At the DFT-PBEsol level, RbPBr6 (space group C2/m) (+1.5% biaxial strain in the (001) plane) shows a mean atomic volume of 34 A^3/atom.
At the DFT-PBEsol level, Li2CsAsBr6 (space group R-3) shows a C13 of 5.97 GPa, a C33 of 21.56 GPa, a C44 of 4.21 GPa, a Poisson's ratio (Voigt–Reuss–Hill average) of 0.279, a polycrystalline longitudinal sound velocity of 2.534 km s⁻¹ and a polycrystalline transverse sound velocity of 1.402 km s⁻¹.
At the DFT-HSE06 level, Cu4Ti3Ge2 (space group P-62m) shows a mean atomic volume of 14 A^3/atom.
At the MACE-MPA-0 (machine-learned potential) level, Ni5As (space group Cmmm) shows a formation enthalpy of -0.1 eV per atom.